Computed values

aqueous Al-N scission with OH⁻ as the etching species (Al(OH)2(H2O)-NH2 cluster for AlN), 1 M etchant, +3 explicit H2O, hydrolytic cleavage
functional: ωB97M-V/SMD//B3LYP-D4
remark: this method missed its lab check; includes the metal's uptake of water; the metal may hold too few waters
electronic energy of the reactant complex relative to the separated reactants: -101.3 kJ/mol
electronic energy of the transition state relative to the separated reactants (Al-N breaks): -84.5 kJ/mol
electronic energy of the product complex relative to the separated reactants: -100.2 kJ/mol

Si–O bond-breaking reaction of the HF2⁻ anion with the silylated oxide or low-κ film model cluster Si(CH2Cl)(CH3)2-OSiH3 in water, associative pathway, 3 additional explicit waters, etchant concentration 1 mol/L
functional: ωB97M-V/SMD//B3LYP-D4
remark: this method missed its lab check
electronic energy of the reactant complex relative to the separated reactants: -23.2 kJ/mol
electronic energy of the first transition state relative to the separated reactants (Si-F forms and 2 H transfers): 17.2 kJ/mol
electronic energy of the intermediate relative to the separated reactants (adduct): 9.1 kJ/mol
electronic energy of the second transition state relative to the separated reactants (Si-O breaks and H transfer): 10.6 kJ/mol
electronic energy of the product complex relative to the separated reactants: -28.1 kJ/mol

aqueous oxidation of the Si-H bond of Si-H at a corner of a ten-atom cage cut from silicon and capped with H, as on a (111) face (a cluster model of silicon) by H2O2 with F⁻, 3 additional explicit water molecules, 1 M preassociated etchant, stepwise oxidation
functional: ωB97M-V/SMD//B3LYP-D4
remark: this method missed its lab check
electronic energy of the reactant complex relative to the separated reactants: -24.6 kJ/mol
electronic energy of the first transition state relative to the separated reactants (Si-O forms and 2 H transfers): 37.8 kJ/mol
electronic energy of the intermediate relative to the separated reactants (adduct): 25.1 kJ/mol
electronic energy of the second transition state relative to the separated reactants (H-O forms, Si-H breaks, O-O breaks and H transfer): 91.0 kJ/mol
electronic energy of the product complex relative to the separated reactants: -442.6 kJ/mol

the aqueous cleavage of the Ge-O bond of GeH(SiH3)2-OH (a cluster model of SiGe) by HF, 3 further explicit waters, etchant at 1 mol/L, associative path
functional: ωB97M-V/SMD//B3LYP-D4
remark: this method missed its lab check
electronic energy of the reactant complex relative to the separated reactants: -32.9 kJ/mol
electronic energy of the first transition state relative to the separated reactants (Ge-F forms and 4 H transfers): 8.9 kJ/mol
electronic energy of the intermediate relative to the separated reactants (adduct): -49.7 kJ/mol
electronic energy of the product complex relative to the separated reactants: -48.8 kJ/mol

the aqueous cleavage of the Ge-N bond of GeF3-NHGe(OH)3 (a cluster model of the oxidised surface of a nitride of Ge) by H3PO4, 3 further explicit waters, etchant at 1 mol/L, associative path
functional: ωB97M-V/SMD//B3LYP-D4
remark: this method missed its lab check
electronic energy of the reactant complex relative to the separated reactants: -52.8 kJ/mol
electronic energy of the first intermediate relative to the separated reactants (adduct): -108.5 kJ/mol
electronic energy of the second transition state relative to the separated reactants (H transfer): -83.8 kJ/mol
electronic energy of the second intermediate relative to the separated reactants (adduct): -105.9 kJ/mol
electronic energy of the third transition state relative to the separated reactants (Ge-O forms): -105.6 kJ/mol
electronic energy of the third intermediate relative to the separated reactants (adduct): -169.8 kJ/mol

Si–O bond scission in Si(OSiH3)2(OH)-OH, a molecular model of SiO2, via acidic hydrolysis with H3O⁺ in water, associative pathway, 3 additional explicit waters, etchant concentration 1 mol/L
functional: ωB97M-V/SMD//B3LYP-D4
remark: this method missed its lab check; probably too high, as the hydronium must stay beside the bond
electronic energy of the reactant complex relative to the separated reactants: -36.3 kJ/mol
electronic energy of the first transition state relative to the separated reactants (Si-O forms): 8.1 kJ/mol
electronic energy of the intermediate relative to the separated reactants (adduct): -2.7 kJ/mol
electronic energy of the second transition state relative to the separated reactants (Si-O breaks): 8.1 kJ/mol
electronic energy of the product complex relative to the separated reactants: -39.3 kJ/mol

Si-O bond breaking by H3PO4(aq) in SiO2 modeled as a Si(OH)2F-OSiH3 cluster, associative pathway, 6 additional explicit waters, etchant concentration 1 mol/L
functional: ωB97M-V/SMD//B3LYP-D4
remark: this method missed its lab check
electronic energy of the reactant complex relative to the separated reactants: -51.2 kJ/mol
electronic energy of the first transition state relative to the separated reactants (Si-O forms): -33.4 kJ/mol
electronic energy of the first intermediate relative to the separated reactants (adduct): -52.5 kJ/mol
electronic energy of the second transition state relative to the separated reactants (H transfer): -18.0 kJ/mol
electronic energy of the second intermediate relative to the separated reactants (adduct): -20.3 kJ/mol
electronic energy of the third transition state relative to the separated reactants (Si-O breaks): -13.0 kJ/mol

aqueous Si-Ge scission with HF2⁻ as the etching species (Si(GeH3)(OH)F-GeH3 cluster for SiGe), associative pathway, 3 additional explicit waters, etchant concentration 1 mol/L
functional: ωB97M-V/SMD//B3LYP-D4
remark: this method missed its lab check
electronic energy of the reactant complex relative to the separated reactants: -40.5 kJ/mol
electronic energy of the first transition state relative to the separated reactants (Si-F forms): -40.1 kJ/mol
electronic energy of the first intermediate relative to the separated reactants (adduct): -58.7 kJ/mol
electronic energy of the second intermediate relative to the separated reactants (with the bond broken and a new group on the center): -38.8 kJ/mol
electronic energy of the third transition state relative to the separated reactants (H transfer): -19.7 kJ/mol
electronic energy of the product complex relative to the separated reactants: -175.9 kJ/mol

wet-etch step in which H2O2 cleaves the In-N bond of InCl2(H2O)-NHIn(OH)2(H2O), a cluster representing InN, in water without breaking its own O-O bond, 1 M etchant, 3 more waters treated explicitly, bond from the metal to the incoming group forms first
functional: ωB97M-V/SMD//B3LYP-D4
remark: this method missed its lab check; includes the metal's uptake of water; the metal may hold too few waters; forms with a further bridge, which can be much lower, were left out
electronic energy of the reactant complex relative to the separated reactants: -100.6 kJ/mol
electronic energy of the first transition state relative to the separated reactants (In-O forms and H transfer): -76.9 kJ/mol
electronic energy of the intermediate relative to the separated reactants (with the bond whole and a new group other than water on the metal): -95.6 kJ/mol
electronic energy of the second transition state relative to the separated reactants (In-N breaks and 2 H transfers): -29.5 kJ/mol
electronic energy of the product complex relative to the separated reactants: -117.2 kJ/mol

Si–C bond cleavage in the low-k organosilicate cluster model Si(OSiH3)(OH)2–CH3 by two HF molecules in aqueous solution, 3 more waters included explicitly, 1 mol dm⁻³ etchant with its components already associated, proceeds associatively
functional: ωB97M-V/SMD//B3LYP-D4
remark: this method missed its lab check
electronic energy of the reactant complex relative to the separated reactants: -36.4 kJ/mol
electronic energy of the first transition state relative to the separated reactants (Si-F forms and 2 H transfers): 4.1 kJ/mol
electronic energy of the intermediate relative to the separated reactants (adduct): -22.8 kJ/mol
electronic energy of the second transition state relative to the separated reactants (Si-C breaks and 2 H transfers): 96.8 kJ/mol
electronic energy of the product complex relative to the separated reactants: -138.6 kJ/mol

the aqueous oxidation of the Si-Si bond of Si(OH)3-SiH2OH (a cluster model of silicon) by peracetic acid, 3 further explicit waters, etchant at 1 mol/L, multistep oxidation
functional: ωB97M-V/SMD//B3LYP-D4
remark: this method missed its lab check
electronic energy of the reactant complex relative to the separated reactants: -54.3 kJ/mol
electronic energy of the first transition state relative to the separated reactants (Si-O forms): 17.5 kJ/mol
electronic energy of the intermediate relative to the separated reactants (with the bond whole): -18.5 kJ/mol
electronic energy of the second transition state relative to the separated reactants (Si-O forms, Si-Si breaks and O-O breaks): 0.3 kJ/mol
electronic energy of the product complex relative to the separated reactants: -654.1 kJ/mol

neutral aqueous hydrolysis of SnF3–OSn(OH)3 (a cluster mimicking SnO2) at the Sn–O bond, pure-water hydrolysis, 3 explicit water molecules added
functional: ωB97M-V/SMD//B3LYP-D4
remark: this method missed its lab check; includes the metal's uptake of water; the metal may hold too few waters; forms with a further bridge, which can be much lower, were left out
electronic energy of the reactant complex relative to the separated reactants: -246.0 kJ/mol
electronic energy of the transition state relative to the separated reactants (Sn-O breaks): -183.0 kJ/mol
electronic energy of the product complex relative to the separated reactants: -212.7 kJ/mol

aqueous oxidation of the Si-Si bond of SiH2-SiH2 in the ring SiH2(SiH2)5 (a cluster model of amorphous silicon) by peracetic acid, single-step oxidation in 1 M etchant, 3 extra water molecules treated explicitly
functional: ωB97M-V/SMD//B3LYP-D4
remark: this method missed its lab check
electronic energy of the reactant complex relative to the separated reactants: -30.7 kJ/mol
electronic energy of the transition state relative to the separated reactants (2 Si-O bonds form, Si-Si breaks, O-O breaks and 4 H transfers): 66.2 kJ/mol
electronic energy of the product complex relative to the separated reactants: -520.2 kJ/mol

Ge–Si bond scission in Ge(SiH3)3-SiH3, a molecular model of SiGe, via acidic hydrolysis with H3O⁺ in water, 3 more waters included explicitly, 1 mol dm⁻³ etchant, proceeds dissociatively
functional: ωB97M-V/SMD//B3LYP-D4
remark: this method missed its lab check
electronic energy of the reactant complex relative to the separated reactants: -22.8 kJ/mol
electronic energy of the first transition state relative to the separated reactants (Ge-Si breaks and 2 H transfers): 163.2 kJ/mol
electronic energy of the intermediate relative to the separated reactants (with the bond broken and nothing in its place): 101.8 kJ/mol
electronic energy of the second transition state relative to the separated reactants (Ge-O forms): 122.3 kJ/mol
electronic energy of the product complex relative to the separated reactants: 2.6 kJ/mol

Si–Si cleavage step in silicon wet etching by aqueous HF with H3O⁺ (cluster model SiHF2-SiH3), 3 more waters included explicitly, 1 mol dm⁻³ etchant with its components already associated, proceeds associatively
functional: ωB97M-V/SMD//B3LYP-D4
remark: this method missed its lab check
electronic energy of the reactant complex relative to the separated reactants: -28.4 kJ/mol
electronic energy of the first transition state relative to the separated reactants (Si-F forms): -25.1 kJ/mol
electronic energy of the intermediate relative to the separated reactants (adduct): -35.3 kJ/mol
electronic energy of the second transition state relative to the separated reactants (Si-Si breaks and H transfer): 47.6 kJ/mol
electronic energy of the product complex relative to the separated reactants: -157.0 kJ/mol

bond-breaking attack by aqueous HF, with H3O⁺ present, on the Hf–O bond of the Hf-silicate model cluster HfF3–OSi(OH)3, explicit solvation by 3 extra waters, 1 molar etchant in preassociated form, bond from metal to entering group formed first
functional: ωB97M-V/SMD//B3LYP-D4
remark: this method missed its lab check; includes the metal's uptake of water; the metal may hold too few waters; forms with a further bridge, which can be much lower, were left out
electronic energy of the reactant complex relative to the separated reactants: -139.5 kJ/mol
electronic energy of the first transition state relative to the separated reactants (Hf-F forms and H transfer): -115.4 kJ/mol
electronic energy of the intermediate relative to the separated reactants (with the bond whole and a new group other than water on the metal): -162.3 kJ/mol
electronic energy of the second transition state relative to the separated reactants (Hf-O breaks): -144.3 kJ/mol
electronic energy of the product complex relative to the separated reactants: -164.8 kJ/mol